junction between AlAsP (12.5% P) and AlGaAs (81.25% Al), strained to GaAs (001) / HSE06 with spin–orbit coupling / conduction band offset Ec(second layer) − Ec(first layer) 0.156 eV / valence band offset Ev(first layer) − Ev(second layer) -0.163 eV / computed band gap of the first layer 1.974 eV / computed band gap of the second layer 1.967 eV
P-31c Ti3O(0001) on R-3m SnSb2Te4(0001) / r2SCAN+rVV10 with HSE06 band edges (remark: this method failed a lab check: a barrier's change between two metals on one substrate) / electron Schottky barrier -0.29 eV / hole Schottky barrier 0.51 eV
V2AlC(0001) (P63/mmc)/HgF2(111) (Fm-3m) / r2SCAN+rVV10 (remark: this method failed a lab check: work of separation) / work of separation per unit area 4.46 J/m²
MoAl5 on a Ge(001) substrate / r2SCAN / γ_int 1.15 J/m²
AcCl3(11-20) (P63/m)/CdZnTe2(100) (P-4m2) [zincblende (110)] / r2SCAN+rVV10 / work of separation per unit area 0.24 J/m² / minimum interfacial distance 3.10 Å / interface dipole -0.02 eV
SnP3 on a BeTe(110) substrate / r2SCAN with HSE06 band edges (remark: this method failed its lab check) / electron Schottky barrier 1.64 eV / hole Schottky barrier 0.76 eV
junction between LaScO3 and PbZr0.5Ti0.5O3, strained to PbZr0.5Ti0.5O3 (001) / a dielectric-dependent hybrid with spin–orbit coupling (remark: this method failed a lab check: barrier for electrons) / conduction band offset Ec(second layer) − Ec(first layer) -2.036 eV
film of crystalline MoZn on a-HfO2, interfacial oxygen 4.5 nm⁻² / r2SCAN (remark: a learned potential made the glass) / work function of the separated electrode 5.291 eV / unrelaxed interfacial separation energy per unit area 2.673 J/m²
CdS(100) (F-43m)/CuAlTe2(001) (I-42d) heterointerface, lattice match 3 / r2SCAN+rVV10 (remark: not checked against measurements) / valence band offset Ev(film) − Ev(substrate) -1.69 eV / conduction band offset Ec(film) − Ec(substrate) -1.74 eV
Sn(100) on Ta-ended TaN(10−11) (tungsten carbide structure) / r2SCAN+rVV10 / interface separation energy 2.93 J/m² / min(W_sep, 2γ_metal) 1.19 J/m² / Young contact angle θY 0 deg / interfacial separation 2.41 Å
TiCu2Al on a ZnTe(001) substrate / r2SCAN with HSE06 band edges (remark: this method failed its lab check) / electron Schottky barrier 0.70 eV / hole Schottky barrier 1.26 eV
substitutional Si on the Ge site at the GaAs/Ge(110) interface, 1.46 × 10¹⁴ atoms per square centimeter / r2SCAN / relative energy E_rel on an interior Ge lattice site (main interface site taken as zero) 0.04 eV / impurity energy with respect to the principal interfacial site for Ge-site substitution in the fourth atomic plane of germanium 0.04 eV / dopant energy on the Ge lattice site in the second Ge atomic layer from the interface, relative to the primary interface site 0.04 eV / substitutional impurity energy in the first atomic plane of germanium, referenced to the principal interfacial site 0.00 eV